DFT results

When CaAgGe2 (P21/m, no. 11) is calculated with DFT-LDA, the DOS within ~0.2 eV of EF is 0.240 states/eV per atom.
We ran DFT (PBEsol) on the (010) surface of Sr2Pt2Sn (C2/c) (8.9 Å film) and found that its DOS within ~0.2 eV of EF is 0.511 states/eV per atom.
When SrIrCuZn (11-20) (R3m, no. 160) (8.6 Å film) is calculated with DFT (PBEsol), the DOS within ~0.2 eV of EF is 0.486 states/eV per atom.
We ran r2SCAN meta-GGA on Fe2Rh2Pt5 (0 1 0) (Fmmm, no. 69) (11.4 Å film) and found that its DOS within ~0.2 eV of EF is 0.779 states/eV per atom, its spin polarization ratio near the Fermi energy is -21.62 % and its largest on-site spin moment is 3.437 μB.
We ran DFT-LDA on a (100) film of Ti2MoAl3 (about 8 Å thick (on the ordered crystal's own axes), with Si for the outermost Al) and found that its DOS within ~0.2 eV of EF is 0.648 states/eV per atom.
When Sc5FeZn4 (1 1 0) (P4/mmm, no. 123) (9.1 Å film) is calculated with HSE12, the DOS within ~0.2 eV of EF is 0.377 states/eV per atom, the spin polarization ratio near the Fermi energy is -12.83 % and the largest on-site spin moment is 2.837 μB.
When WTiO4 (1 1 0) (I41md, no. 109) (11.9 Å film) is calculated with OFR2, the DOS within ~0.2 eV of EF is 0.456 states/eV per atom.
When Ta3Mo2Rh (P4/mmm, no. 123) is calculated with MGGAC, the DOS within ~0.2 eV of EF is 0.603 states/eV per atom.
We ran HSE06 hybrid DFT on ScZrTi2P2 (1 0 0) (I4mm, no. 107) (3.7 Å film) and found that its DOS within ~0.2 eV of EF is 1.175 states/eV per atom.
When GaAlBi2 (11-20) (R3m, no. 160) (6.7 Å film) is calculated with DFT-LDA, the DOS within ~0.2 eV of EF is 0.119 states/eV per atom.
We ran rev-vdW-DF2 on a sheet of PtTa2S6 (C2/m, no. 12) (1 layer) and found that its DOS within ~0.2 eV of EF is 0.136 states/eV per atom.
When NbV5 (10-10) (P-3m1, no. 164) (11.1 Å film) is calculated with DFT (PBEsol), the DOS within ~0.2 eV of EF is 1.583 states/eV per atom.